First-principles data

Rb$_{2}$PdGeO$_{4}$ [P2$_{1}$, #4]; HSE06; computed band gap 3.76 eV
Ba$_{16}$LaCu$_{7}$TaTe$_{7}$O$_{48}$ [P2/m, #10]; r2SCAN+U; formation energy -2.26 eV/atom
PbPtTeO6 [P-31c]; r2SCAN; density 8.02 g/cm³; energy above competing phases -38 meV/atom; cohesive energy 4.13 eV/atom
KGa$_{2}$TiSbO$_{8}$ [P4$_{2}$/m, #84]; a learned potential, on slabs that it relaxed and DFT didn't; mean surface energy of the equilibrium shape, from slabs that a learned potential relaxed and DFT didn't 0.82 J/m²; share of the equilibrium shape on its main form of face, from slabs that a learned potential relaxed and DFT didn't 72 %; flatness of the equilibrium shape, from slabs that a learned potential relaxed and DFT didn't 1; elongation of the equilibrium shape, from slabs that a learned potential relaxed and DFT didn't 1.83; sphericity of the equilibrium shape, from slabs that a learned potential relaxed and DFT didn't 0.83
Mg$_{2}$RuRh [I4/mmm, #139]; r2SCAN; bulk modulus 120 GPa
ordered Na$_{0.5}$Li$_{0.5}$ScTe$_{2}$ [R3m, #160]; r2SCAN+rVV10; formation energy -1.40 eV/atom
Cs$_{4}$NaSnWO$_{3}$F$_{9}$ [P3m1, #156]; r2SCAN; formation energy -2.87 eV/atom
boron monoselenide [C2/m, #12]; vdW-DF-cx; formation energy -0.18 eV/atom